cubic Li$_6$PO$_5$Br (F-43m), neutral O interstitial (O$_{i}$), 52-atom supercell by HSE06 => calculated max. energy gap near E$_F$ 5.066 eV, calculated energy of the lowest unoccupied state relative to the highest occupied state 1.976 eV, net spin magnetisation per cell 2 μ_B, maximum site-projected spin moment 1.371 μ_B
orthorhombic TiGe$_3$O$_8$ (Pmmm), Ga dopant on a Ge site (GaGe) (site 2 of 3), 1-in-9 replacement by LDA (remark: doubtful: it includes the strain energy of another functional's geometry) => energy of substitution 1.3 eV